First-principles data

crystal; symmetry; theory; mean density of states in a window of roughly ±0.4 eV centred on E_F [states/eV per atom]
PdPtSi; F-43m, no. 216; PBEsol; 0.414